Calculated properties

When the complex formed by a Hf vacancy defect and H in an interstitial position in monoclinic HfO₂ (minimum-energy configuration at every charge state) is calculated with HSE (remark: it may have changed its form; not checked against measurements), the transition level above the valence band top at -1% strain under uniaxial stress along [100] (-1/-3) is 1.848 eV. We ran HSE on a Mn-on-Si substitution in 4H-SiC (#186) (minimum-energy configuration at every charge state) (remark: a doubtful electronic state; its two charges lie on unlike sites or axes; it may have changed its form; not checked against measurements) and found that its transition level above the valence band top at -1% strain under uniaxial stress along [100] (0/-1) is 1.583 eV.